Cu [Fm-3m, cubic], decohesion at a (111) layer of magnesium atoms substituting for copper, 4.52 Mg atoms/nm² (1 per 4 primitive surface cells), charge-neutral supercell, cleaved between atomic layers 2.06 Å apart; r2SCAN; unrelaxed separation energy at an opening displacement of 0.25 Å 0.253 J/m²; unrelaxed separation energy at an opening displacement of 0.45 Å 0.635 J/m²; unrelaxed separation energy at an opening displacement of 0.5 Å 0.736 J/m²; unrelaxed separation energy at an opening displacement of 0.65 Å 1.038 J/m²; unrelaxed separation energy at an opening displacement of 0.9 Å 1.495 J/m²; unrelaxed separation energy at an opening displacement of 1.4 Å 2.152 J/m²
Al [Fm-3m], cleavage through a sheet of Mg on Al sites in the (111) plane, 3.63 Mg per nm² or 1 per 4 primitive cells of the plane, neutral cell, cut between atomic planes 2.30 Å apart; r2SCAN; unrelaxed separation energy at an opening displacement of 2.2 Å 1.562 J/m²; ideal work of separation (rigid, fully separated) 1.755 J/m²